Computed values

crystal & system & method & remark & ¹⁷O NMR quadrupolar coupling parameter C_Q [MHz] \\
\hline
InGaZnO4 (amorphous, low density, 5.53 g/cm³) & O atom (bonded to 3 In; 2.78 Å from the defect) at an O vacancy holding one H (charge -1; as H on metal; the missing O was bonded to 3 In and 1 Ga; nearest metals Ga at 1.9 Å, In at 2.6 Å, In at 2.7 Å, In at 3.1 Å and Ga at 3.2 Å) & LAK on r2SCAN geometries & such values missed their lab check; a learned potential made the glass; metals trap two of the electrons, and in HSE06 such forms are almost never as stable as charge +1; includes a lasting rearrangement of the glass & 4.21 \\